Calculated properties

* dissociation of adsorbed SiHCH3 into adsorbed SiCH3 and H on Ru(0001): harmonic transition-state theory on r2SCAN+rVV10//rev-vdW-DF2 (remark: the same calculation in rev-vdW-DF2 missed its lab check on barriers; a bond is so stretched that an adsorbate may be little more than its pieces) lg(k$_{fwd}$/s⁻¹) at 200 °C 11.8, lg(k$_{fwd}$/s⁻¹) at 300 °C 12.1, lg(k$_{fwd}$/s⁻¹) at 400 °C 12.3
* decomposition of adsorbed CHC to adsorbed CH and adsorbed atomic carbon on Al/Ni-terminated NiAl(110): harmonic transition-state theory on RPBE//rev-vdW-DF2 (remark: the saddle has no imaginary mode on a rigid slab) lg(k$_{fwd}$/s⁻¹) at 200 °C -2.8, lg(k$_{fwd}$/s⁻¹) at 300 °C -0.1, lg(k$_{fwd}$/s⁻¹) at 400 °C 1.8, log10 of the reverse rate constant in s⁻¹ at 300 °C, per site at unit coverages 2.8
* SiBr$_2$Cl* → SiBrCl* + Br* on the Si-terminated Mo$_3$Si(110) surface: harmonic transition-state theory on optB88-vdW//rev-vdW-DF2 (remark: the same calculation in rev-vdW-DF2 missed its lab check on barriers) lg(k$_{fwd}$/s⁻¹) at 200 °C 10.4, lg(k$_{fwd}$/s⁻¹) at 300 °C 10.8, lg(k$_{fwd}$/s⁻¹) at 400 °C 11.1, log10 of the reverse rate constant in s⁻¹ at 300 °C, per site at unit coverages 11.2
* BBB* → B2* + B* on the Si-terminated CoSi$_2$(111) surface: harmonic transition-state theory on r2SCAN+rVV10//rev-vdW-DF2 (remark: the same calculation in rev-vdW-DF2 missed its lab check on barriers; a pose that displaces a surface atom is lower; the saddle has no imaginary mode on a rigid slab; the surface itself rearranges; a lower path, on which other bonds change too, may exist) lg(k$_{fwd}$/s⁻¹) at 200 °C 4.3, lg(k$_{fwd}$/s⁻¹) at 300 °C 5.8, lg(k$_{fwd}$/s⁻¹) at 400 °C 6.7
* the reaction Ti(N(CH3)2)2Cl* → Ti(N(CH3)2)Cl* + N(CH3)2* on Si-terminated C49-TiSi2(021) (axes a < c < b): harmonic transition-state theory on optB88-vdW//rev-vdW-DF2 (remark: the same calculation in rev-vdW-DF2 missed its lab check on barriers) lg(k$_{fwd}$/s⁻¹) at 200 °C 12.0, lg(k$_{fwd}$/s⁻¹) at 300 °C 12.2, lg(k$_{fwd}$/s⁻¹) at 400 °C 12.3, log10 of the reverse rate constant in s⁻¹ at 300 °C, per site at unit coverages 7.9
* ligand dissociation step CpAl(CH$_3$CH(CH$_2$)CH$_3$) → Al(CH$_3$CH(CH$_2$)CH$_3$) + Cp on IrAl(110) (Al/Ir-terminated, all species adsorbed): harmonic transition-state theory on RPBE//rev-vdW-DF2 (remark: the saddle is mainly another motion than the bond's breaking) lg(k$_{fwd}$/s⁻¹) at 200 °C 5.7, lg(k$_{fwd}$/s⁻¹) at 300 °C 7.1, lg(k$_{fwd}$/s⁻¹) at 400 °C 8.1, log10 of the reverse rate constant in s⁻¹ at 300 °C, per site at unit coverages 5.2
* the reaction MoCpN(CO)2* → MoN(CO)2* + (Cp)* on Mo(110): harmonic transition-state theory on RPBE//rev-vdW-DF2 (remark: only an estimate, as no saddle converged) lg(k$_{fwd}$/s⁻¹) at 200 °C -13.2, lg(k$_{fwd}$/s⁻¹) at 300 °C -8.5, lg(k$_{fwd}$/s⁻¹) at 400 °C -5.3, log10 of the reverse rate constant in s⁻¹ at 300 °C, per site at unit coverages -1.8
* scission of SiCl$_2$I$_2$* into SiCl$_2$I* and I* on the (100) face of the δ phase of Ni$_2$Si terminated by Ni (axes b < a < c): harmonic transition-state theory on r2SCAN+rVV10//rev-vdW-DF2 (remark: the same calculation in rev-vdW-DF2 missed its lab check on barriers; the barrier may be too low, as DFT didn't follow the whole path) lg(k$_{fwd}$/s⁻¹) at 200 °C 8.7, lg(k$_{fwd}$/s⁻¹) at 300 °C 9.4, lg(k$_{fwd}$/s⁻¹) at 400 °C 10.0, log10 of the reactive sticking coefficient at 300 °C 0.0
* TaBr$_2$* → TaBr* + Br* on the N-terminated ε-TaN(10-11) surface: harmonic transition-state theory on rev-vdW-DF2 (remark: this method missed its lab check on barriers) lg(k$_{fwd}$/s⁻¹) at 200 °C 12.4, lg(k$_{fwd}$/s⁻¹) at 300 °C 12.4, lg(k$_{fwd}$/s⁻¹) at 400 °C 12.4, log10 of the reverse rate constant in s⁻¹ at 300 °C, per site at unit coverages 8.8
* CHCC(O)CCHCHC* → CCHCHCC(C)O* + CH* on Ir(111): harmonic transition-state theory on r2SCAN+rVV10//rev-vdW-DF2 (remark: the same calculation in rev-vdW-DF2 missed its lab check on barriers) lg(k$_{fwd}$/s⁻¹) at 200 °C 0.0, lg(k$_{fwd}$/s⁻¹) at 300 °C 2.3, lg(k$_{fwd}$/s⁻¹) at 400 °C 3.9, log10 of the reverse rate constant in s⁻¹ at 300 °C, per site at unit coverages -0.7
* scission of a ring bond in cyclo[CCHCH(O)CHCH]*, yielding CHCH(O)CHCHC*, on W(110): harmonic transition-state theory on rev-vdW-DF2 (remark: this method missed its lab check on barriers) lg(k$_{fwd}$/s⁻¹) at 200 °C 8.5, lg(k$_{fwd}$/s⁻¹) at 300 °C 9.2, lg(k$_{fwd}$/s⁻¹) at 400 °C 9.8, decadic logarithm of the backward rate coefficient in s⁻¹ at 300 °C 3.8
* the reaction Rh(Me-amd)* + H* → Rh* + HMe-amd* on Al/Rh-terminated RhAl(110), HMe-amd: N,N'-dimethylacetamidine, Me-amd: N,N'-dimethylacetamidinate: harmonic transition-state theory on rev-vdW-DF2 (remark: this method missed its lab check on barriers; the saddle is only one stage's, and another may be higher; a lower path, on which other bonds change too, may exist; DFT didn't follow the whole path) log10 of the forward rate constant in s⁻¹ at 200 °C, per site at unit coverages -0.5, log10 of the forward rate constant in s⁻¹ at 300 °C, per site at unit coverages 2.0, log10 of the forward rate constant in s⁻¹ at 400 °C, per site at unit coverages 3.7, log10 of the reverse rate constant in s⁻¹ at 300 °C, per site at unit coverages 8.0
* dissociation of adsorbed SiCl$_4$ into adsorbed SiCl$_3$ and Cl on O-covered, Si-terminated tetragonal MoSi$_2$(112) (12.1 O nm⁻²), 1.24 nm² cell: harmonic transition-state theory on r2SCAN+rVV10//rev-vdW-DF2 (remark: the same calculation in rev-vdW-DF2 missed its lab check on clean surfaces' barriers; the surface itself rearranges; the layer has a lower arrangement that the search missed; may include a further rebuilding of the surface) lg(k$_{fwd}$/s⁻¹) at 200 °C -3.1, lg(k$_{fwd}$/s⁻¹) at 300 °C -0.3, lg(k$_{fwd}$/s⁻¹) at 400 °C 1.7
* reaction SiCl* → Cl* + Si* on Si-terminated ZrSi2(021) (axes c < a < b): harmonic transition-state theory on optB88-vdW//rev-vdW-DF2 (remark: the same calculation in rev-vdW-DF2 missed its lab check on barriers) lg(k$_{fwd}$/s⁻¹) at 200 °C 6.3, lg(k$_{fwd}$/s⁻¹) at 300 °C 7.4, lg(k$_{fwd}$/s⁻¹) at 400 °C 8.2, log10 of the reverse rate constant in s⁻¹ at 300 °C, per site at unit coverages 3.8
* the reaction Ti(HI)NI3* → TiNI3* + HI* on N/Ti-terminated TiN(100): harmonic transition-state theory on r2SCAN+rVV10//rev-vdW-DF2 (remark: the same calculation in rev-vdW-DF2 missed its lab check on barriers; no saddle was found on the path) lg(k$_{fwd}$/s⁻¹) at 200 °C 11.5, lg(k$_{fwd}$/s⁻¹) at 300 °C 11.8, lg(k$_{fwd}$/s⁻¹) at 400 °C 12.1, log10 of the reverse rate constant in s⁻¹ at 300 °C, per site at unit coverages 10.9
* Cl-transfer step from adsorbed BCl$_3$ to the Rh(211) surface, BCl$_3$* → BCl$_2$* + Cl*: harmonic transition-state theory on RPBE//rev-vdW-DF2 lg(k$_{fwd}$/s⁻¹) at 200 °C 12.0, lg(k$_{fwd}$/s⁻¹) at 300 °C 12.1, lg(k$_{fwd}$/s⁻¹) at 400 °C 12.2, log10 of the reverse rate constant in s⁻¹ at 300 °C, per site at unit coverages 6.0, log10 of the reactive sticking coefficient at 300 °C 0.0
* Langmuir–Hinshelwood reaction IrCl3* + SiI3* → IrCl2* + SiClI3* on the Si termination of IrSi(011) (axis convention b < a < c): harmonic transition-state theory on rev-vdW-DF2 (remark: this method missed its lab check on barriers; a bond is so stretched that an adsorbate may be little more than its pieces; a lower path, on which other bonds change too, may exist; the barrier may be far too high, as the path may not begin at the reactant's lowest pose; further bonds break past the saddle) log10 of the forward rate constant in s⁻¹ at 200 °C, per site at unit coverages 0.4, log10 of the forward rate constant in s⁻¹ at 300 °C, per site at unit coverages 2.6, log10 of the forward rate constant in s⁻¹ at 400 °C, per site at unit coverages 4.1
* the reaction cyclo[CH(SiH)CHCHCHCH]* → cyclo[CH(Si)CHCHCHCH]* + H* on Si-terminated MnP-type RhSi(011) (axes b < a < c): harmonic transition-state theory on RPBE//rev-vdW-DF2 lg(k$_{fwd}$/s⁻¹) at 200 °C 9.9, lg(k$_{fwd}$/s⁻¹) at 300 °C 10.5, lg(k$_{fwd}$/s⁻¹) at 400 °C 10.9, log10 of the reverse rate constant in s⁻¹ at 300 °C, per site at unit coverages 11.6
* the reaction CHOH* → CH* + OH* on Al/Co-terminated CoAl(110): harmonic transition-state theory on r2SCAN+rVV10//rev-vdW-DF2 (remark: the same calculation in rev-vdW-DF2 missed its lab check on barriers; the slab's lower magnetic state isn't used) lg(k$_{fwd}$/s⁻¹) at 200 °C 12.8, lg(k$_{fwd}$/s⁻¹) at 300 °C 12.8, lg(k$_{fwd}$/s⁻¹) at 400 °C 12.9, log10 of the reverse rate constant in s⁻¹ at 300 °C, per site at unit coverages -1.1
* HCO* → CO* + H* on the Al-terminated Al$_3$Ti(110) surface: harmonic transition-state theory on rev-vdW-DF2 (remark: this method missed its lab check on barriers) lg(k$_{fwd}$/s⁻¹) at 200 °C 9.3, lg(k$_{fwd}$/s⁻¹) at 300 °C 10.1, lg(k$_{fwd}$/s⁻¹) at 400 °C 10.7, log10 of the reverse rate constant in s⁻¹ at 300 °C, per site at unit coverages 8.3
* reaction Mo(N(CH3)2)2(NH3)* → Mo(N(CH3)2)(NH3)* + N(CH3)2* on Mo/N-terminated β-Mo2N(001): harmonic transition-state theory on optB88-vdW//rev-vdW-DF2 (remark: the same calculation in rev-vdW-DF2 missed its lab check on barriers) lg(k$_{fwd}$/s⁻¹) at 200 °C 1.8, lg(k$_{fwd}$/s⁻¹) at 300 °C 3.8, lg(k$_{fwd}$/s⁻¹) at 400 °C 5.3, log10 of the reverse rate constant in s⁻¹ at 300 °C, per site at unit coverages 9.9
* the reaction ScCl2* → ScCl* + Cl* on Al/Sc-terminated Al3Sc(111): harmonic transition-state theory on r2SCAN+rVV10//rev-vdW-DF2 (remark: the same calculation in rev-vdW-DF2 missed its lab check on barriers) lg(k$_{fwd}$/s⁻¹) at 200 °C 2.8, lg(k$_{fwd}$/s⁻¹) at 300 °C 4.5, lg(k$_{fwd}$/s⁻¹) at 400 °C 5.7, log10 of the reverse rate constant in s⁻¹ at 300 °C, per site at unit coverages 12.2
* the reaction CHCHCHCHCH* → CHCHCHCCH* + H* on Si-terminated TaSi2(10-12): harmonic transition-state theory on rev-vdW-DF2 (remark: this method missed its lab check on barriers; the surface itself rearranges) lg(k$_{fwd}$/s⁻¹) at 200 °C 6.1, lg(k$_{fwd}$/s⁻¹) at 300 °C 7.4, lg(k$_{fwd}$/s⁻¹) at 400 °C 8.3, log10 of the reverse rate constant in s⁻¹ at 300 °C, per site at unit coverages 5.8
* reaction Al(C2H5)2(acac)* → Al(C2H5)(acac)* + C2H5* on Al-terminated θ-CuAl2(001), acac: acetylacetonate: harmonic transition-state theory on RPBE//rev-vdW-DF2 lg(k$_{fwd}$/s⁻¹) at 200 °C 4.6, lg(k$_{fwd}$/s⁻¹) at 300 °C 6.0, lg(k$_{fwd}$/s⁻¹) at 400 °C 7.1, log10 of the reverse rate constant in s⁻¹ at 300 °C, per site at unit coverages 1.9, log10 of the reactive sticking coefficient at 300 °C -13.0